Simulation summary

When Cs4Sn3PbBr12 (Im-3m) is calculated with PET-OMat-S+D3(BJ) (machine-learned potential) (remark: doubtful: the cell and its end members may not have kept one structure), the energy of mixing from CsPbBr3 and CsSnBr3 in the Pm-3m structure is 0.916 meV/atom. We ran HSE06 on Cs3Sn2PbBr9 (P-3m1) (remark: doubtful: it includes the strain energy of another functional's geometry) and found that its energy of mixing from CsPbBr3 and CsSnBr3 in the Pm-3m structure is 0.139 meV/atom. We ran r²SCAN on Cs₃SnPb₂Br₉ (cesium tin lead bromide) (P3̄m1) (remark: doubtful: the cell and its end members may not have kept one structure) and found that its energy of mixing from CsPbBr3 and CsSnBr3 in the Pm-3m structure is 0.985 meV/atom.